Calculated properties

When an interstitial Sc in fluorinated silica glass (SiOF) containing 7% F (net charge +1, mean of the cells) is calculated with HSE06 on r2SCAN geometries (remark: not checked against measurements; the glass is a bond-switching model; a lower path may be missing), the barrier to migrate 10 Å from its lowest site is 2.86 eV. We ran r2SCAN+rVV10 on r2SCAN geometries on an Ir atom inserted into amorphous Si2N2O (net charge 0, mean of the cells) (remark: not checked against measurements; a learned potential made the glass; the guest binds to a flaw of the glass in some cells) and found that its barrier to migrate 10 Å from its lowest site is 3.57 eV. We ran PBEsol on r2SCAN geometries on an extra Ti atom in amorphous LaAlO3 (charge +1, mean over cells) (remark: not checked against measurements; a learned potential made the glass; charge or spin leaves the guest in some cells; an electronic state is unsure) and found that its barrier to migrate 10 Å from its lowest site is 2.70 eV. When an extra Ru atom in amorphous MgAl2O4 (charge 0, mean over cells) is calculated with r2SCAN (remark: not checked against measurements; a learned potential made the glass; an electronic state is unsure), the barrier to migrate 10 Å from its lowest site is 3.08 eV. We ran r2SCAN on interstitial Zn in a-Si:H with 10 at.% H (net charge 0, mean of the cells) (remark: not checked against measurements; a learned potential made the glass; a saddle is unconfirmed; a lower path may be missing; may be too low, as a lower state was found) and found that its barrier to migrate 10 Å from its lowest site is 1.91 eV. We ran r2SCAN+rVV10 on r2SCAN geometries on Ti dissolved interstitially in a-SiCN:H with 39% H (net charge +1, mean of the cells) (remark: not checked against measurements; the glass is a bond-switching model; an electronic state is unsure; a lower path may be missing; a saddle is unconfirmed) and found that its barrier to migrate 10 Å from its lowest site is 3.41 eV. We ran HSE06 on r2SCAN geometries on an Zn atom inserted into amorphous MgSiO3 (net charge +2, mean of the cells) (remark: not checked against measurements; a learned potential made the glass; a lower path may be missing) and found that its barrier to migrate 10 Å from its lowest site is 2.59 eV. We ran r2SCAN+rVV10 on r2SCAN geometries on an Al atom inserted into amorphous GeSe2 (net charge +1, mean of the cells) (remark: not checked against measurements; a learned potential made the glass; the guest binds to a flaw of the glass in some cells; charge or spin leaves the guest in some cells; a lower path may be missing) and found that its barrier to migrate 10 Å from its lowest site is 2.50 eV. When an extra Pb atom in hydrogenated amorphous silicon nitride (SiN:H) with 20% H (charge 0, mean over cells) is calculated with DD-PBE0 on r2SCAN geometries (remark: not checked against measurements; the glass is a bond-switching model; a saddle is unconfirmed; the guest binds to a flaw of the glass in some cells; a lower path may be missing), the barrier to migrate 10 Å from its lowest site is 3.43 eV. When an extra Rh atom in H-free amorphous silicon oxycarbide with 9% C (net charge 0, mean of the cells) is calculated with DD-PBE0 on r2SCAN geometries (remark: not checked against measurements; the glass is a bond-switching model), the barrier to migrate 10 Å from its lowest site is 1.94 eV. When an Mo atom inserted into amorphous Zr2Al2O7 (net charge +3, mean of the cells) is calculated with HSE06 on r2SCAN geometries (remark: not checked against measurements; a learned potential made the glass; a lower path may be missing), the barrier to migrate 10 Å from its lowest site is 4.84 eV. We ran DD-PBE0 on r2SCAN geometries on an Cu atom inserted into amorphous Y2Si2O7 (net charge +1, mean of the cells) (remark: not checked against measurements; a learned potential made the glass) and found that its barrier to migrate 10 Å from its lowest site is 1.41 eV. We ran DD-PBE0 on r2SCAN geometries on interstitial Sr in a-Si:H with 10 at.% H (net charge +2, mean of the cells) (remark: not checked against measurements; a learned potential made the glass; a lower path may be missing; a saddle is unconfirmed) and found that its barrier to migrate 10 Å from its lowest site is 2.96 eV. We ran r2SCAN+rVV10 on r2SCAN geometries on an extra Mo atom in amorphous Zn2SiO4 (charge +3, mean over cells) (remark: not checked against measurements; a learned potential made the glass) and found that its barrier to migrate 10 Å from its lowest site is 3.22 eV. We ran HSE06 on r2SCAN geometries on Ir dissolved interstitially in a-SiCN:H with 21% H (net charge +1, mean of the cells) (remark: not checked against measurements; the glass is a bond-switching model; a saddle is unconfirmed; the guest binds to a flaw of the glass in some cells; a lower path may be missing) and found that its barrier to migrate 10 Å from its lowest site is 5.98 eV. When an Ta atom inserted into amorphous Al2O3 (net charge 0, mean of the cells) is calculated with HSE06 on r2SCAN geometries (remark: not checked against measurements; a learned potential made the glass; an electronic state is unsure; a lower path may be missing), the barrier to migrate 10 Å from its lowest site is 4.71 eV. When an Co atom inserted into amorphous Zr2Al2O7 (net charge 0, mean of the cells) is calculated with DD-PBE0 on r2SCAN geometries (remark: not checked against measurements; a learned potential made the glass; charge or spin leaves the guest in some cells; a lower path may be missing), the barrier to migrate 10 Å from its lowest site is 1.90 eV. When an Rh atom inserted into amorphous HfAl2O5 (net charge +1, mean of the cells) is calculated with HSE06 on r2SCAN geometries (remark: not checked against measurements; a learned potential made the glass; may be too low, as a lower state was found; a lower path may be missing), the barrier to migrate 10 Å from its lowest site is 2.65 eV. We ran r2SCAN on an Ir atom inserted into amorphous Ga2O3 (net charge 0, mean of the cells) (remark: not checked against measurements; a learned potential made the glass; charge or spin leaves the guest in some cells) and found that its barrier to migrate 10 Å from its lowest site is 3.08 eV. We ran HSE06 on r2SCAN geometries on an K atom inserted into amorphous SnO2 (net charge +1, mean of the cells) (remark: not checked against measurements; a learned potential made the glass) and found that its barrier to migrate 10 Å from its lowest site is 3.72 eV. When an Y atom inserted into amorphous Si2N2O (net charge +1, mean of the cells) is calculated with r2SCAN+rVV10 on r2SCAN geometries (remark: not checked against measurements; a learned potential made the glass; the guest binds to a flaw of the glass in some cells; a lower path may be missing; the glass settles at the lowest site, which raises the barrier), the barrier to migrate 10 Å from its lowest site is 4.89 eV. We ran PBEsol on r2SCAN geometries on an Na atom inserted into amorphous Sc2O3 (net charge +1, mean of the cells) (remark: not checked against measurements; a learned potential made the glass; a lower path may be missing) and found that its barrier to migrate 10 Å from its lowest site is 1.82 eV. We ran PBEsol on r2SCAN geometries on an interstitial Tl in fluorinated silica glass (SiOF) containing 7% F (net charge +1, mean of the cells) (remark: not checked against measurements; the glass is a bond-switching model) and found that its barrier to migrate 10 Å from its lowest site is 0.99 eV. When an Co atom inserted into amorphous Al3O3N (net charge 0, mean of the cells) is calculated with DD-PBE0 on r2SCAN geometries (remark: not checked against measurements; a learned potential made the glass; a lower path may be missing; charge or spin leaves the guest in some cells; an electronic state is unsure), the barrier to migrate 10 Å from its lowest site is 1.86 eV. We ran r2SCAN on an Ni atom inserted into amorphous Ta2O5 (net charge 0, mean of the cells) (remark: not checked against measurements; a learned potential made the glass) and found that its barrier to migrate 10 Å from its lowest site is 1.12 eV. When an interstitial Ni in organosilicate glass (SiCOH) where methyl groups number one-third of the Si atoms (net charge +1, mean of the cells) is calculated with r2SCAN+rVV10 on r2SCAN geometries (remark: not checked against measurements; the glass is a bond-switching model; an electronic state is unsure; a saddle is unconfirmed; a lower path may be missing), the barrier to migrate 10 Å from its lowest site is 0.88 eV. When an Mg atom inserted into amorphous Na2Si2O5 (net charge +2, mean of the cells) is calculated with r2SCAN+rVV10 on r2SCAN geometries (remark: not checked against measurements; a learned potential made the glass; a lower path may be missing), the barrier to migrate 10 Å from its lowest site is 2.78 eV. When niobium interstitial in hydrogenated silicon nitride glass (SiN:H), 20 at.% hydrogen (net charge 0, mean of the cells) is calculated with r2SCAN+rVV10 on r2SCAN geometries (remark: not checked against measurements; the glass is a bond-switching model; a lower path may be missing; charge or spin leaves the guest in some cells), the barrier to migrate 10 Å from its lowest site is 3.82 eV. We ran PBEsol on r2SCAN geometries on an Ni atom inserted into amorphous La2Si2O7 (net charge 0, mean of the cells) (remark: not checked against measurements; a learned potential made the glass) and found that its barrier to migrate 10 Å from its lowest site is 1.67 eV. We ran PBEsol on r2SCAN geometries on an Co atom inserted into amorphous TeO2 (net charge +2, mean of the cells) (remark: not checked against measurements; a learned potential made the glass) and found that its barrier to migrate 10 Å from its lowest site is 1.49 eV. We ran r2SCAN+rVV10 on r2SCAN geometries on an extra Ir atom in amorphous SiOₓ with x = 1.5 (charge 0, mean over cells) (remark: not checked against measurements; the glass is a bond-switching model; may be too low, as a lower state was found) and found that its barrier to migrate 10 Å from its lowest site is 3.50 eV. When an Sr atom inserted into amorphous La2O3 (net charge +2, mean of the cells) is calculated with r2SCAN+rVV10 on r2SCAN geometries (remark: not checked against measurements; a learned potential made the glass; a saddle is unconfirmed; the glass settles at the lowest site, which raises the barrier), the barrier to migrate 10 Å from its lowest site is 6.60 eV.